We ran RPBE on a (010)-oriented LaNiAl2 surface in Cmcm and found that its E_ads(N) from RPBE is -1.57 eV.
When a (010)-oriented Th2RuPdPb surface in Pmc21 is calculated with RPBE, the E_ads(N) from RPBE is -1.23 eV.
When a (210)-oriented TaFeP surface in Pnma is calculated with RPBE, the E_ads(N) from RPBE is -0.93 eV.
We ran RPBE on a (104)-oriented ReRh2Pt surface in P4mm and found that its E_ads(N) from RPBE is -0.96 eV, its E_ads(O) from RPBE is -0.64 eV and its nitrogen adsorption energy minus oxygen adsorption energy calculated with the RPBE functional is -0.32 eV.
When the (100) surface of MgIr3 in Imm2 is calculated with RPBE, the E_ads(N) from RPBE is -0.36 eV, the E_ads(O) from RPBE is -0.11 eV and the nitrogen adsorption energy minus oxygen adsorption energy calculated with the RPBE functional is -0.25 eV.
When a (131)-oriented CeNiGa2 surface in Cmmm is calculated with RPBE, the E_ads(N) from RPBE is -1.16 eV.
When a (11-21)-oriented ZrTcP surface in P-62m is calculated with RPBE, the E_ads(N) from RPBE is -1.02 eV.
We ran RPBE on a (11-21)-oriented LaMgGa surface in P-62m and found that its E_ads(N) from RPBE is -1.34 eV.